First-principles data

r2SCAN meta-GGA gives BaAgCuSi in R3m, no. 160 a resistivity times mean free path, ρλ (in the basal plane) of 14.73 10⁻¹⁶ Ω m² and a resistivity times mean free path, ρλ (along c) of 38.10 10⁻¹⁶ Ω m².
SG4 predicts that Sb₂AlP₂As in P3̄m1, no. 164 has a formation energy of -0.04 eV/atom.
DFT (PBEsol) gives CaY₂TiO₆ in R3, no. 146 (remark: without LO-TO splitting) a highest zone-center phonon of 638 cm-1.
r2SCAN meta-GGA gives Li₂CdZnP₂ in R3m, no. 160 a mean lattice thermal conductivity at 300 K of 4.202 W/(m K), a lattice thermal conductivity across the c axis at 300 K of 4.249 W/(m K), a lattice thermal conductivity along the c axis at 300 K of 4.110 W/(m K) and a mean lattice thermal conductivity at 300 K with a single isotope of each element of 4.316 W/(m K).